First-principles data

1. Ge(111), with one H on each top Ge atom, etch step (*Ge)GeH2(OH) → *GeH + GeH(OH)(g) (GeH(OH) leaving), 1.25 nm² cell: transition-state theory on RPBE//r2SCAN+rVV10 (remark: r2SCAN+rVV10 missed its lab check on barriers) log₁₀ k at 25 °C (barrier crossing, k in s⁻¹) -11.1, log₁₀ k at 250 °C (barrier crossing, k in s⁻¹) -0.2, log₁₀ k at 600 °C (barrier crossing, k in s⁻¹) 5.6
2. (101) surface of α-cristobalite SiO₂ with 4.9 Q³ silanols per nm², reaction O-H* + B(NMe2)3 → O-B(NMe2)2* + HNMe2 (first ligand exchange), lateral cell size 1.63 nm²: transition-state theory on rev-vdW-DF2//r2SCAN+rVV10 (remark: r2SCAN+rVV10 missed its lab check on barriers; a lower path may exist) base-10 logarithm of the forward reaction rate constant (s⁻¹) from the adsorbed complex at 100 °C 5.1, base-10 logarithm of the forward reaction rate constant (s⁻¹) from the adsorbed complex at 200 °C 6.6, base-10 logarithm of the forward reaction rate constant (s⁻¹) from the adsorbed complex at 300 °C 7.6, base-10 logarithm of the forward reaction rate constant (s⁻¹) from the adsorbed complex at 400 °C 8.3